Calculated properties

Calculations on Rh2LaSrN2 (No. 115) with PET-OMat-S (machine-learned potential) yield an elastic constant C44 of 30.37 GPa, a Poisson's ratio (Hill average) of 0.316, a longitudinal speed of sound in a polycrystal of 4.846 km/s, a transverse speed of sound in a polycrystal of 2.514 km/s and an elastic Debye temperature of 317.1 K.
Calculations on SnTi4N2O (No. 187) with PET-OMat-S (machine-learned potential) yield an elastic constant C44 of 105.1 GPa, a Poisson's ratio (Hill average) of 0.275, a longitudinal speed of sound in a polycrystal of 7.076 km/s, a transverse speed of sound in a polycrystal of 3.942 km/s and an elastic Debye temperature of 568.7 K.
With PET-OMAD-S (machine-learned potential), we obtain for Zr2MoAu (P4/mmm) an elastic constant C44 of 47.03 GPa, a Poisson's ratio (Hill average) of 0.366, a longitudinal speed of sound in a polycrystal of 4.298 km/s, a transverse speed of sound in a polycrystal of 1.976 km/s and an elastic Debye temperature of 249.7 K.
Calculations on AgNaF2 (No. 194) with PET-MAD-S 1.6 (machine-learned potential) yield an elastic constant C44 of 14.45 GPa, a Poisson's ratio (Hill average) of 0.368, a longitudinal speed of sound in a polycrystal of 3.932 km/s, a transverse speed of sound in a polycrystal of 1.794 km/s and an elastic Debye temperature of 255.0 K.
Calculations on AlInSrTe4 (No. 125) with PET-MAD-S 1.6 (machine-learned potential) yield an elastic constant C44 of 14.55 GPa, a Poisson's ratio (Hill average) of 0.256, a longitudinal speed of sound in a polycrystal of 3.003 km/s, a transverse speed of sound in a polycrystal of 1.719 km/s and an elastic Debye temperature of 173.0 K.
Calculations on Al2CS (No. 122) with PET-OMAD-S (machine-learned potential) yield an elastic constant C44 of 93.00 GPa, a Poisson's ratio (Hill average) of 0.257, a longitudinal speed of sound in a polycrystal of 8.642 km/s, a transverse speed of sound in a polycrystal of 4.944 km/s and an elastic Debye temperature of 660.5 K.
With PET-OMAD-S (machine-learned potential), we obtain for Pd3ScMg2 (No. 123) an elastic constant C44 of 52.54 GPa and a Poisson's ratio (Hill average) of 0.370.
With PET-MAD-S 1.6 (machine-learned potential), we obtain for In4P3Sb (No. 160) an elastic constant C44 of 23.84 GPa, a Poisson's ratio (Hill average) of 0.302, a Vickers hardness (empirical estimate) of 3.979 GPa, a longitudinal speed of sound in a polycrystal of 4.301 km/s, a transverse speed of sound in a polycrystal of 2.289 km/s and an elastic Debye temperature of 251.3 K.
With PET-MAD-S 1.6 (machine-learned potential), we obtain for ZnNbZr (No. 107) an elastic constant C44 of 64.48 GPa, a Poisson's ratio (Hill average) of 0.358, a longitudinal speed of sound in a polycrystal of 4.439 km/s, a transverse speed of sound in a polycrystal of 2.088 km/s and an elastic Debye temperature of 265.6 K.
Calculations on InB4As2P3 (No. 160) with MACE-MPA-0 (machine-learned potential) (remark: doubtful: it relaxed to a cell whose proportions differ from the given one's by over 8%) yield an elastic constant C44 of 24.77 GPa, a Poisson's ratio (Hill average) of 0.359, a longitudinal speed of sound in a polycrystal of 6.014 km/s, a transverse speed of sound in a polycrystal of 2.819 km/s and an elastic Debye temperature of 385.1 K.
With PET-MAD-S 1.6 (machine-learned potential), we obtain for LiNaGeF6 (No. 149) an elastic constant C44 of 22.83 GPa, a Poisson's ratio (Hill average) of 0.253, a longitudinal speed of sound in a polycrystal of 4.549 km/s, a transverse speed of sound in a polycrystal of 2.617 km/s and an elastic Debye temperature of 379.9 K.
With GGA-PBEsol, we obtain for CdRbSbCl6 (No. 149) an elastic constant C44 of 5.96 GPa, a Poisson's ratio (Hill average) of 0.341, a longitudinal speed of sound in a polycrystal of 2.621 km/s, a transverse speed of sound in a polycrystal of 1.289 km/s and an elastic Debye temperature of 135.1 K.
With PET-OMat-S (machine-learned potential), we obtain for RuSrSi3 (No. 107) an elastic constant C44 of 51.48 GPa, a Poisson's ratio (Hill average) of 0.293, a longitudinal speed of sound in a polycrystal of 5.674 km/s, a transverse speed of sound in a polycrystal of 3.069 km/s and an elastic Debye temperature of 386.3 K.
With PET-OMat-S (machine-learned potential), we obtain for Ga3Co2Mn (No. 123) an elastic constant C44 of 90.24 GPa, a Poisson's ratio (Hill average) of 0.301, a longitudinal speed of sound in a polycrystal of 5.213 km/s, a transverse speed of sound in a polycrystal of 2.783 km/s and an elastic Debye temperature of 399.1 K.
With PET-OMat-S (machine-learned potential), we obtain for Zn2FeZr3 (No. 123) an elastic constant C44 of 20.43 GPa, a Poisson's ratio (Hill average) of 0.392, a longitudinal speed of sound in a polycrystal of 4.519 km/s, a transverse speed of sound in a polycrystal of 1.904 km/s and an elastic Debye temperature of 245.5 K.
Calculations on RhNi3 (No. 221) with HSE06 yield an elastic constant C44 of 179.6 GPa, a largest spin moment on one atom of 1.117 μB, a Poisson's ratio (Hill average) of 0.280, a longitudinal speed of sound in a polycrystal of 5.543 km/s, a transverse speed of sound in a polycrystal of 3.066 km/s and an elastic Debye temperature of 445.1 K.
Calculations on RhRbNa2Cl6 (No. 146) with PET-OMat-S+D3(BJ) (machine-learned potential) yield an elastic constant C44 of 11.99 GPa, a Poisson's ratio (Hill average) of 0.296, a longitudinal speed of sound in a polycrystal of 3.206 km/s, a transverse speed of sound in a polycrystal of 1.725 km/s and an elastic Debye temperature of 193.5 K.
With GGA-PBEsol, we obtain for Fr4ZnAs2 (R-3m) an elastic constant C44 of 4.39 GPa, a highest zone-centre vibration of the computed cell of 317.3 cm⁻¹, a Poisson's ratio (Hill average) of 0.299, a longitudinal speed of sound in a polycrystal of 1.930 km/s, a transverse speed of sound in a polycrystal of 1.034 km/s and an elastic Debye temperature of 96.34 K.
With GGA-PBEsol, we obtain for KBrF2 (No. 194) an elastic constant C44 of -1.41 GPa.
With PET-OMat-S (machine-learned potential), we obtain for Cd4Mg2Se5Te (No. 156) an elastic constant C44 of 13.05 GPa, a Poisson's ratio (Hill average) of 0.342, a longitudinal speed of sound in a polycrystal of 3.656 km/s, a transverse speed of sound in a polycrystal of 1.791 km/s and an elastic Debye temperature of 192.8 K.
With PET-OMAD-S (machine-learned potential), we obtain for Cu4Cd4S7Se (No. 156) an elastic constant C44 of 10.62 GPa, a Poisson's ratio (Hill average) of 0.404, a longitudinal speed of sound in a polycrystal of 4.154 km/s, a transverse speed of sound in a polycrystal of 1.668 km/s and an elastic Debye temperature of 204.6 K.
With PET-OMat-S (machine-learned potential), we obtain for Ga6AgBa (No. 123) an elastic constant C44 of 19.89 GPa, a Poisson's ratio (Hill average) of 0.317, a longitudinal speed of sound in a polycrystal of 3.449 km/s, a transverse speed of sound in a polycrystal of 1.787 km/s and an elastic Debye temperature of 212.5 K.
Calculations on LaAl2SiSn (No. 156) with PET-OMAD-S (machine-learned potential) yield an elastic constant C44 of 26.48 GPa, a Poisson's ratio (Hill average) of 0.366, a longitudinal speed of sound in a polycrystal of 4.360 km/s, a transverse speed of sound in a polycrystal of 2.007 km/s and an elastic Debye temperature of 234.6 K.
With LDA, we obtain for CuPdLaCa (No. 216) an elastic constant C44 of 26.59 GPa, a Poisson's ratio (Hill average) of 0.339, a longitudinal speed of sound in a polycrystal of 3.947 km/s, a transverse speed of sound in a polycrystal of 1.950 km/s and an elastic Debye temperature of 234.3 K.